[r²SCAN] NbIr (P2/m, No. 10): average distance from the Ir site to its 12 nearest neighbors = 2.824 angstrom
[r²SCAN] Ir3Ni4 (C2/m, No. 12): average distance from the Ir site to its 12 nearest neighbors = 2.587 angstrom